First-principles data

* YFeGe<sub>2</sub> (space group R-3m), neutral Ge-on-Fe antisite defect, supercell of 32 atoms: PBEsol (remark: not the ground state; doubtful) density of states within about 0.4 eV of the Fermi energy 0.652 states/eV per atom, degree of spin polarisation around E<sub>F</sub> -6.90 %, total magnetization of the cell 1.687 μB, highest spin moment of any atom 0.886 μB
* Y<sub>3</sub>Cu<sub>4</sub>Si<sub>4</sub> (space group C2/m), Zn atom occupying a Cu lattice site, 1-in-12 replacement: HSE06 density of states within about 0.4 eV of the Fermi energy 0.151 states/eV per atom